Q: What does r2SCAN with half a core hole give for the mean spectrum of 8 random O atoms in a-InGaZnO4 (cooling rate 270 K/ps) (no defects, quench #3, broadening = 1 eV, energy calibrated to expt. ZnO peak) (remark: not checked against measurements; a learned potential made the glass)?
A: The peak cross-section of the O K-edge absorption (the only peak) is 0.97 Mb.